First-principles data

formula; system; method; remark; Zr-91 spin-dipolar hyperfine constant A_dip (A∥ = A_iso + 2A_dip) [MHz]
monoclinic O2Zr; Sr_{Zr}–Si_{Zr} pair, charge -1, spin 1/2, about C1 symmetry, nucleus: Zr with 7 O at 2.03 to 2.24 Å, 2.21 Å from the atom with the most spin; DD-PBE0 on HSE06 geometries; "this charge is never the stable one; the isotropic part lacks core polarization"; 0.44